At the HSE06 level, a niobium-on-tantalum substitution (NbTa) in D022 tantalum trialuminide (I4/mmm, tetragonal) (1 in 9) (remark: doubtful: it includes the strain energy of another functional's geometry) shows a substitution energy of -0.50 eV. At the GGA-PBEsol level, a niobium-on-tungsten substitution (Nb<sub>W</sub>) in cubic TiV<sub>4</sub>W (F-43m, cubic) (1 in 4) shows a substitution energy of 0.27 eV. At the LDA level, a silicon-on-gallium substitution (SiGa) in trigonal ordered In<sub>0.375</sub>Ga<sub>0.125</sub>Al<sub>0.5</sub>P (P3m1, trigonal) (1 in 4) (remark: doubtful: it includes the strain energy of another functional's geometry) shows a substitution energy of 1.16 eV. At the GGA-PBEsol level, a lead-on-indium substitution (PbIn) (site 4 of 6) in trigonal In<sub>6</sub>PAs<sub>4</sub>Sb (P3m1, trigonal) (1 in 18) (remark: doubtful) shows a substitution energy of 1.03 eV. According to LDA, an aluminum-on-vanadium substitution (Al<sub>V</sub>) (site 1 of 3) in triclinic TiV<sub>3</sub>O<sub>8</sub> (P1, triclinic) (1 in 9) (remark: doubtful: it includes the strain energy of another functional's geometry) has a substitution energy of -1.32 eV. According to PET-OMat-S (machine-learned potential), a strontium-on-lanthanum substitution (SrLa) in cubic La<sub>3</sub>CSb (Pm-3m, cubic) (1 in 24) has a substitution energy of 0.52 eV. At the BEEF-vdW level, a gallium-on-zinc substitution (GaZn) in cubic TiFe<sub>4</sub>Zn (F-43m, cubic) (1 in 4) (remark: doubtful: it includes the strain energy of another functional's geometry) shows a substitution energy of -0.53 eV. At the HSE06 level, a platinum-on-copper substitution (PtCu) in hexagonal AuCuGa<sub>2</sub>O<sub>4</sub> (P-6m2, hexagonal) (1 in 4) shows a substitution energy of 1.31 eV.